With optB88-vdW, we obtain for Bi substituting for Se in a sheet of S1 Se1 Ti1 (1 in 12) (remark: doubtful: it includes the strain energy of another functional's geometry) a ΔE$_{sub}$ of 1.66 eV. With LDA, we obtain for a sheet of Bi2SSeTe [R3m] (1 layer) a theoretical minimum direct energy gap of 1.179 eV.